First-principles data

At the r2SCAN+rVV10 level, a (100) slab of C$_4$H$_7$N$_8$NaO$_3$ (P-1) (H-terminated, with HON beneath, from the bulk band edges) shows an electron affinity of 2.8 eV.
At the HSE level, the (010) surface of Sr2CaTeO6 (P21/c) (ending in O over O and SrO, from the bulk band edges) shows an electron affinity of 2.1 eV.
At the r2SCAN+rVV10 level, a (10-3) slab of C$_{14}$H$_{10}$Li$_2$O$_6$ (P2$_1$/c) (terminated by H (out of C$_2$H$_2$O), with H (out of C$_2$H$_2$), C (out of C$_2$H$_2$O$_4$), a half layer of C$_2$H$_2$, C, O (out of C$_2$H$_2$O), LiC, C$_2$H$_2$ (out of C$_2$H$_2$O), C$_4$H$_4$O$_4$ (out of C$_6$H$_6$O$_4$), C, C$_2$HO (out of C$_2$H$_2$O) and LiC beneath, from the bulk band edges) shows an electron affinity of 3.9 eV.
At the r2SCAN+rVV10 level, a (10-5) slab of As$_2$O$_3$ (diarsenic trioxide) (P2$_1$) (O-terminated, with AsO$_2$ beneath, from the bulk band edges) shows an electron affinity of 3.1 eV.
At the HSE level, the (100) surface of Hf3N4 (C2/m) (ending in half a plane of Hf over N, from the bulk band edges) shows an electron affinity of 0.8 eV.
At the r²SCAN level, a (10-10) slab of RbCd(CO$_3$)F (P-6m2) (CdF-terminated, with O beneath, from the bulk band edges) shows an electron affinity of 4.1 eV.
At the r²SCAN level, a (001) slab of Zr$_2$O(AsO$_4$)$_2$ (C2/m) (ZrO$_3$-terminated, with OAs beneath, from the bulk band edges) shows an electron affinity of 1.9 eV.
According to r2SCAN+rVV10, a (100) slab of strontium arsenide (Sr$_3$As$_4$) (Fdd2) (terminated by 2 As, with 3 Sr beneath, from the bulk band edges) has an electron affinity of 3.2 eV.
According to HSE, a (111) slab of strontium copper oxide (SrCu$_3$O$_4$) (Cmmm) (O-terminated, with Cu, O and SrCu beneath, from the bulk band edges) has an electron affinity of 2.7 eV.
According to HSE, a (20-1) slab of barium indium iridium oxide (Ba$_2$InIrO$_6$) (C2/m) (In-terminated, with Ba beneath, from the bulk band edges) has an electron affinity of 3.4 eV.
At the HSE level, the (120) surface of Ta2NbO7F (Cmmm) (ending in O over TaO, from the bulk band edges) shows an electron affinity of 4.5 eV.
At the HSE level, a (001) slab of LaTaON$_2$ (lanthanum tantalum oxynitride) (Fmmm) (TaON-terminated, with LaN beneath, from the bulk band edges) shows an electron affinity of 4.0 eV.
According to r²SCAN, a (110) slab of AgAlGe$_2$O$_6$ (C2/c) (O-terminated, with Ag beneath, from the bulk band edges) has an electron affinity of 6.1 eV.
At the HSE level, a (0001) slab of potassium zinc arsenide (KZnAs) (P6$_3$/mmc) (terminated by a half layer of K, with ZnAs beneath, from the bulk band edges) (remark: The ionisation energy lies outside the usual range, so it may be wrong) shows an electron affinity of 0.0 eV.
According to HSE, a (001) slab of magnesium cadmium zinc telluride (Mg$_2$CdZn$_2$Te$_5$) (I-4m2) (terminated by a half layer of Zn, with Te and Mg beneath, from the bulk band edges) has an electron affinity of 3.5 eV.
At the HSE level, the (001) surface of CsBiGeS4 (P21/c) (ending in Cs over S, from the bulk band edges) shows an electron affinity of 1.7 eV.
At the r²SCAN level, a (10-10) slab of β-quartz-type aluminum orthophosphate (terminated by a half layer of AlP, with 2 O beneath, from the bulk band edges) shows an electron affinity of 2.0 eV.
At the HSE level, a (10-10) slab of lanthanum titanium sulfide (La$_6$Ti$_3$S$_{14}$) (P3) (S-terminated, with S, La, TiS and LaS beneath, from the bulk band edges) shows an electron affinity of 3.6 eV.
At the r2SCAN+rVV10 level, a (101) slab of Rb$_2$CdCl$_4$ (rubidium tetrachlorocadmate) (I4/mmm) (terminated by a half layer of Cl, with Rb beneath, from the bulk band edges) shows an electron affinity of 2.7 eV.
According to HSE, a (110) slab of strontium ruthenium oxide (Sr$_3$Ru$_2$O$_9$) (P-1) (O-terminated, with Sr$_2$O$_4$, O and 2 O beneath, from the bulk band edges) has an electron affinity of 4.3 eV.
At the r2SCAN+U level, a (10-1) slab of BaMn$_2$O(PO$_4$)$_2$ (C2) (O-terminated, with O and O beneath, from the bulk band edges) shows an electron affinity of 5.6 eV.
At the HSE level, the (110) surface of Zn2SiO4 (I-42d) (ending in O over O and Zn, from the bulk band edges) shows an electron affinity of 4.9 eV.
According to HSE, a (001) slab of C$_4$H$_{12}$N$_2$O$_{10}$P$_2$V$_2$ (P2$_1$/c) (terminated by a half layer of H, with 2 H and VO beneath, from the bulk band edges) has an electron affinity of 2.1 eV.
According to r²SCAN, the (110) surface of AgAlSeS (Cc) (ending in Se over Al, from the bulk band edges) has an electron affinity of 4.1 eV.